Computed values

The Ga_Zn defect in spinel Sc2ZnO4 (1 out of 4) was studied in PBEsol, where its calculated max. energy gap near EF equals 2.788 eV and its calculated energy separation between the highest filled and lowest empty states equals 0.000 eV.
The In_Cd defect in RaCd2Sb2 (P-3m1) (1 out of 12) was studied in mBEEF (remark: doubtful: it includes the strain energy of another functional's geometry), where its energy of substitution equals 0.46 eV.
Within PBEsol, Sr2Ag (Pnma) is found to have a bulk modulus B of 21 GPa.
the SrMg3SnN4 (010) surface (Cm) (6.9 Å thick film) was studied in PBEsol, where its ionization potential equals 4.04 eV.
A 2D sheet of ScAgP2Se6 (P-31c) (2 ML) was studied in rVV10, where its electron affinity (EA) equals 4.23 eV.
Cs2MgBr3Cl (Immm) was studied in MACE-MPA-0+D3(BJ) (machine-learned potential), where its volume equals 34.9 A^3/atom.
Within PBEsol+DMFT, the Mn2GeSe4 (101) surface (I-42m) (15.2 Å thick film) (remark: not the ground state) is found to have a largest paramagnetic-state d-shell local moment at long times of 4.813 Bohr magnetons and a largest unscreened (instantaneous) d-shell local moment of 4.833 Bohr magnetons.
Si4CGe3 (Pmm2) was studied in PBEsol, where its density of states N(E) averaged over approximately EF ± 0.4 eV equals 0.107 states/eV per atom.
Within LDA, the (010) surface of CsHgBrI2 (P21/m) (6.7 Å film) is found to have an electron affinity (EA) of 3.95 eV.
Within r²SCAN, B5SbAs4 (R3m) is found to have a volume of 14.6 A^3/atom.
Within SevenNet-0+D3(BJ) (machine-learned potential), the V_In⁰ defect (site 7 of 7) in In7PAs4Sb2 (R3m) (supercell size: 42 atoms, reference: pure elements) is found to have a defect formation enthalpy ΔHf of 2.42 eV.
The Pb_Ti defect in Ti2Te (I4/mmm) (1 out of 18) was studied in r2SCAN+SOC, where its density of states N(E) averaged over approximately EF ± 0.4 eV equals 0.874 states/eV per atom.